{"formula": "Zr3Ta5C8", "sg": "R-3m", "case": "ε_[0001] = +0.8%, uniaxial", "xc": "MACE-MPA-0 (machine-learned potential)", "strain-induced change in total energy [meV atom⁻¹]": 1.160, "uniaxial stress (tension positive) [GPa]": 3.940}